## low quartz (silica), (0001) surface plane, d_slab = 9.1 Å
HSE06@PBE results
conduction band minimum below the vacuum level: 4.10 eV
observed: SiO2 (amorphous): electron affinity = 0.9 eV (298 K)

## PdSeS (Pca21, #29)
PBEsol results
heat of formation: -0.29 eV/atom

## lutetium tantalate (P2/c, #13)
HSE06 results
calculated largest Eg near the Fermi energy: 5.933 eV
calculated E_LUMO − E_HOMO: 5.933 eV

## ordered HfS0.5SeTe0.5 (P3m1, #156), Se_Te⁰, 24-atom simulation cell
PBE results
electronic density of states near the Fermi level (within about 0.4 eV): 0.152 states/eV per atom

## Mg3SbAs (C2/m)
PBE results
average distance from Sb to its 7 nearest neighbors: 2.925 Å
average distance from As to its 7 nearest neighbors: 2.850 Å

## GeSi5 (C2/m, #12)
SCAN results
remark: doubtful: it includes the strain energy of another functional's geometry
heat of formation: 0.01 eV/atom

## ordered KCl0.5Br0.5(110) surface (P4/mmm, #123), d_slab = 6.6 Å
HSE06@PBE results
conduction band minimum below the vacuum level: 1.31 eV

## zirconium nitride fluoride(001) surface (P21/c, #14), d_slab = 10.6 Å
PET-OMAD-S (machine-learned potential) results
surface energy: 2.14 J/m2

## Ni (Fm-3m), (111) surface, 10.2 Å film
PBE results
net magnetization: 0.64 μB per atom

## SnPtS3Se (Pm, #6)
PET-OMAD-S+D3(BJ) (machine-learned potential) results
heat of formation: -0.53 eV/atom

## Au2Ag (Immm, #71)
EAM (force field) results
cell volume per atom: 16.8 Å^3/atom

## hafnia (P42/nmc, #137), Ti_Hf, biaxial ε∥ = -3% on (001), doping level 1/8
PW91 results
calculated largest Eg near the Fermi energy: 3.306 eV
calculated E_LUMO − E_HOMO: 3.306 eV
observed: undoped HfO2 (monoclinic, P21/c): band gap = 5.7 eV

## ordered Mg0.125Cd0.375Zn0.5Se (P3m1, #156)
PET-MAD-S 1.6 (machine-learned potential) results
polycrystalline shear modulus in the Voigt-Reuss-Hill approximation: 20.68 GPa
Hill Young's modulus EH: 54.90 GPa
elastic constant C11: 79.92 GPa
elastic constant C12: 38.82 GPa
elastic constant C13: 34.87 GPa
elastic constant C33: 100.9 GPa

## AgCuAs2S2 (Pmn21), neutral Cu-on-Ag antisite, 24-atom cell, from the pure elements
PBE results
defect formation energy: -0.24 eV

## PtCu2 (P-3m1), (11-20) surface, 6.7 Å film
PBE results
electron work function: 4.71 eV

## Ge2SbGaTe4Se (P3m1)
r2SCAN results
remark: doubtful: it includes the strain energy of another functional's geometry
heat of formation: -0.10 eV/atom

## cubic aluminum nitride(110) surface (F-43m, #216), d_slab = 4.6 Å
LDA results
conduction band minimum below the vacuum level: 3.68 eV
observed: AlN (phase not stated): electron affinity = 1.9 eV (clean surface, approximate)

## ordered In0.25Ga0.75Te0.25Se0.75 (P3m1, #156), (0001) biaxial strain ε∥ = -0.75%, ordered-cell indexing
LDA results
calculated largest Eg near the Fermi energy: 0.350 eV
calculated E_LUMO − E_HOMO: 0.350 eV

## TiTaN2(10-10) surface (P-3m1, #164), d_slab = 7.6 Å
PBE results
electronic density of states near the Fermi level (within about 0.2 eV): 0.549 states/eV per atom

## CSi3 (P-4m2, #115), V_Si⁰ (next to 2 C), 32-atom simulation cell
PBEsol results
maximum host-atom displacement: 0.522 Å

## BiSb3Te6, 2D slab
PBE results
valence band maximum below the vacuum level: 5.11 eV

## ScInO3 (R3c, #161)
PBE results
a-axis lattice constant: 5.467 Å
lattice constant c: 14.64 Å
density ρ: 5.463 g/cm³
mean nearest-neighbour distance: 2.095 Å
average distance from Sc to its 6 nearest neighbors: 2.152 Å

## Si4GeC3 (Cm, #8), V_Si⁰ (site 1 of 4), 32-atom simulation cell
PBE results
average outward breathing displacement of the defect's nearest neighbours: 0.017 Å
maximum host-atom displacement: 1.727 Å

## FeCoPt (P3m1), (11-20) surface, 5.3 Å film
PBEsol results
electronic density of states near the Fermi level (within about 0.2 eV): 1.063 states/eV per atom
degree of spin polarisation around EF: -55.92 %
largest local magnetic moment (spin contribution): 2.963 Bohr magnetons